First-principles data

1. Ti2Co3Ni2Al3 (space group P4mm), at 4 GPa: GGA-PBEsol optical reflectance for 589 nm light 50.02 %, n at 589 nm 3.129, extinction coefficient k at 589 nm 2.827, n at 193 nm 1.544, extinction coefficient k at 193 nm 2.292
2. rhombohedral phosphorus, (0001) biaxial strain, ε = -1%: r2SCAN+D3(BJ) optical reflectance for 589 nm light 60.43 %, n at 589 nm 4.634, extinction coefficient k at 589 nm 3.886, n at 193 nm 1.462, extinction coefficient k at 193 nm 3.346; vs experiment: unstrained P (I-43m): refractive index = 2.1442 (at 589 nm, isotropic form)
3. NaLi2MoO4 (space group P-421m): r2SCAN-L optical reflectance for 589 nm light 25.34 %, n at 589 nm 2.901, extinction coefficient k at 589 nm 0.569, n at 193 nm 1.609, extinction coefficient k at 193 nm 1.286
4. In4NSb3 (space group Pmm2, No. 25): BEEF-vdW optical reflectance for 589 nm light 41.53 %, n at 589 nm 3.729, extinction coefficient k at 589 nm 1.774, n at 193 nm 0.797, extinction coefficient k at 193 nm 1.995
5. Ti3Fe4Ga (space group P4/mmm, No. 123): r²SCAN optical reflectance for 589 nm light 55.69 %, n at 193 nm 1.066
6. CaPbAl2O5 (space group Cm, No. 8): GGA-PBEsol optical reflectance for 589 nm light 17.79 %, n at 589 nm 2.459, extinction coefficient k at 589 nm 0.002, n at 193 nm 2.025, extinction coefficient k at 193 nm 1.139
7. V6GePb (space group Pm-3, No. 200), under 6 GPa: DFT-LDA optical reflectance for 589 nm light 57.45 %, n at 589 nm 3.476, extinction coefficient k at 589 nm 3.555, n at 193 nm 2.056, extinction coefficient k at 193 nm 2.446
8. B2 TiRu (space group Pm-3m), -1.5% uniaxial strain along [111], other dimensions held: TPSS optical reflectance for 589 nm light 60.50 %, n at 589 nm 5.633, extinction coefficient k at 589 nm 3.612, n at 193 nm 0.847, extinction coefficient k at 193 nm 2.825
9. Zr2AuGa3 (space group R-3m, No. 166): SOGGA11 optical reflectance for 589 nm light 47.65 %, n at 589 nm 3.611, extinction coefficient k at 589 nm 2.516, n at 193 nm 1.190, extinction coefficient k at 193 nm 2.449
10. HfNbPtS6 (space group P3m1, No. 156), under uniaxial strain of +2% in the [11-20] direction: rev-vdW-DF2 optical reflectance for 589 nm light 43.00 %, n at 589 nm 4.034, extinction coefficient k at 589 nm 1.723, n at 193 nm 2.042, extinction coefficient k at 193 nm 1.671
11. LaYbH2O4 (space group Pm, No. 6): HSE06+BSE optical reflectance for 589 nm light 11.24 %, n at 589 nm 2.009
12. Ba2MgSeO6 (space group Fm-3m, No. 225): HSE optical reflectance for 589 nm light 11.15 %, n at 589 nm 2.002, extinction coefficient k at 589 nm 0.000, n at 193 nm 2.022, extinction coefficient k at 193 nm 0.066